Task: estimate the r2SCAN molecular dynamics result for the recoil ejection of Ge from the surface of adsorbate-free rutile GeO2(110) (primary knock-on atom Ge, 1.48 Å deeper than the outermost atom, 5 Ge–O bonds to the slab, directed along the normal toward vacuum, 1.07 nm² cell, 0 K) (remark: not checked against measurements).
Answer: outward kinetic energy left to the Ge once it has escaped (estimated after a recoil of 15.68 eV) 0.26 eV and outward kinetic energy left to the Ge once it has escaped (estimated after a recoil of 21.47 eV) 6.25 eV

Task: estimate the r2SCAN molecular dynamics result for the recoil ejection of Ge from the surface of adsorbate-free Si0.5Ge0.5(100) with p(2×2) dimer buckling (θ = 0° kick along the outward normal to Ge, anchored by 3 Ge-Ge and 1 Ge-Si bonds, 1.50 Å below the highest atom, 1.22 nm² cell, 0 K) (remark: not checked against measurements).
Answer: outward kinetic energy left to the Ge once it has escaped (estimated after a recoil of 9.73 eV) 0.59 eV